Within PBE0-D3(BJ) on r²SCAN+rVV10 geometries, the reaction Si-H + H2O → Si-OH + H2 of one molecule with one Si-H bond in hydrogenated amorphous silicon, with 10% H (modelled as H12Si108) (at one 1.49 Å bond picked as typical, with the attacked Si bonded to H at 1.49, H at 1.49, Si at 2.34 and Si at 2.36 Å, and the leaving H to 1 Si) (remark: not checked against measurements; a learned potential made the glass; some cells of the glass have a lower form) is found to have an encounter complex energy relative to the infinitely separated molecule and glass of 0.47 eV.